Calculated properties

three-coordinate oxygen vacancy neighboring titanium and yttrium in HfO2 at a relative chemical potential Δμ(O) of −3 eV; r2SCAN (Freysoldt); thermal trap depth of the first electron: 1.67 eV; first-electron relaxation energy: 1.03 eV; effective electron correlation energy U: 0.447 eV; E_bind: 1.35 eV